the Bethe-Salpeter equation for an X-ray absorption spectrum (on r2SCAN's bands) run on monoclinic Pr3SbO3 [C2/m] (remark: at one of O's 3 sites) finished: BSE absorption cross-section at the first O K-edge peak = 2.07 Mb
the Bethe-Salpeter equation for an X-ray absorption spectrum (on r2SCAN's bands) run on rhombohedral Bi6TeO12 [R-3], element: O, site: O2 (remark: at one of O's 2 sites) finished: BSE absorption cross-section at the first O K-edge peak = 2.49 Mb
the Bethe-Salpeter equation for an X-ray absorption spectrum (on r2SCAN's bands) run on BiZrO4 [P-1], element: O, site: O5 (remark: at one of O's 8 sites) finished: BSE absorption cross-section at the first O K-edge peak = 0.36 Mb
the Bethe-Salpeter equation for an X-ray absorption spectrum (on r2SCAN's bands) run on K3CaHP2O8 [C2/m] finished: BSE absorption cross-section at the first O K-edge peak = 3.12 Mb